First-principles data

| Crystal | Space group | Case | Functional | Formation energy E_f [eV] |
|---|---|---|---|---|
| CdZnSe2 | R3m | neutral Cd interstitial, 28-atom cell, from the pure elements | PET-OMat-S (machine-learned potential) | 1.99 |